Calculated properties

At the transition-state theory on ωB97M-V//r2SCAN+rVV10 level, the reaction O-[C3H9Si]* + Si2Cl6 → O-Si(SiCl3)Cl2* + [C3H9Si]Cl at a full inhibitor layer of (dimethylamino)trimethylsilane (bound by SiMe3(NMe2) + H* → SiC3H9* + C2H7N; 0.7 per nm²) on methylated a-SiO2 slab modeling SiOCH, bearing 2.8 Si-CH3 groups and 1.4 OH groups per nm² (supercell area 1.45 nm², p_gas = 10 Pa) (remark: not checked against measurements; an unconfirmed saddle; one patch of a glass that a learned potential made; the slab may have a lower form; with estimated vibrations) shows a log10 of the net rate per site in s⁻¹ at 250 °C, ignoring competing reactions of -18.8, a log10 of the net rate per site in s⁻¹ at 400 °C, ignoring competing reactions of -14.9 and a log10 of the net rate per site in s⁻¹ at 550 °C, ignoring competing reactions of -12.5.